{"compound": "CrMoO4", "space_group": "Cmmm", "method": "r²SCAN+U", "net spin moment [μB/atom]": 0.7}
{"compound": "YCuS2 (yttrium copper sulfide)", "space_group": "P2_1/c", "method": "r2SCAN meta-GGA", "net spin moment [μB/atom]": 0.0}